{"compound": "migration of N along a Σ3 [1-10](111) symmetric tilt grain boundary in fcc-Cu", "method": "DFT (PBEsol)", "remark": "the same calculation in r2SCAN missed its lab check", "relative stability of substitutional N (energy above the lowest-energy N state there) [eV]": 0.92, "relative energy of interstitial N, referenced to the most stable N state there [eV]": 0.00}